Calculated properties

DFT (PBEsol) run on Mg2CuAlSe4 (I-42m), +1.5% biaxial strain in the (100) plane finished: lowest zone-centre optic mode frequency (negative when imaginary) = 63.37 1/cm
DFT (PBEsol) run on ordered LaSc0.5In0.5N2 (P4/mmm) finished: lowest zone-centre optic mode frequency (negative when imaginary) = -419.1 1/cm
hybrid DFT (HSE06) run on BaMg4Ge2Si (P4/mmm) finished: lowest zone-centre optic mode frequency (negative when imaginary) = 77.04 1/cm
DFT (r2SCAN) run on Cs2TeCl4I2 (I4/mmm), at 1.5 GPa finished: lowest zone-centre optic mode frequency (negative when imaginary) = 24.37 1/cm, relative permittivity ε_r (electronic contribution, averaged over directions) = 4.364, long-wavelength refractive index n_∞ averaged over polarisation directions = 2.089, birefringence Δn (n_e − n_o) = 0.385
MACE-MPA-0 (machine-learned potential) run on RbAlO2 (rubidium aluminate) (I-42d) finished: lowest zone-centre optic mode frequency (negative when imaginary) = 62.02 1/cm
PET-OMat-S (machine-learned potential) run on FeCu4S4 (I-42m), at 4.5 GPa finished: lowest zone-centre optic mode frequency (negative when imaginary) = 75.61 1/cm
DFT-LDA run on Hg4Se3Te (R3m) finished: lowest zone-centre optic mode frequency (negative when imaginary) = 17.13 1/cm
PET-OMat-S (machine-learned potential) run on ZrNbC2 (R3m) finished: lowest zone-centre optic mode frequency (negative when imaginary) = 155.9 1/cm